DFT results

AgAsO3 (space group C2/c) / DFT (PBE) / Ag–neighbour distance averaged over the 2 closest atoms 2.238 Å
Cs4Ag3AuO4 (space group Fmm2) / DFT (PBEsol) / Ag–neighbour distance averaged over the 2 closest atoms 2.039 Å